- Sr3MgIn in C2/c, Sn substituting for In, 1 in 6: DFT-r2SCAN electronic DOS in a window of about ±0.4 eV centered on the Fermi energy 0.654 states/eV per atom
- Hf3Pd4Ge2Si2 in C2/m, neutral O interstitial, 33-atom cell: OFR2 electronic DOS in a window of about ±0.4 eV centered on the Fermi energy 0.333 states/eV per atom
- TcTl2Cl6 in Fm-3m, No. 225, neutral thallium-on-technetium antisite defect (Tl_Tc), 36-atom supercell: MS-PBEl electronic DOS in a window of about ±0.4 eV centered on the Fermi energy 0.654 states/eV per atom
- ordered Si2.5Sn1.5C in Cm, No. 8, neutral silicon vacancy defect (Vac_Si) (next to 3 C), 30-atom supercell: MS-B86bl electronic DOS in a window of about ±0.4 eV centered on the Fermi energy 0.239 states/eV per atom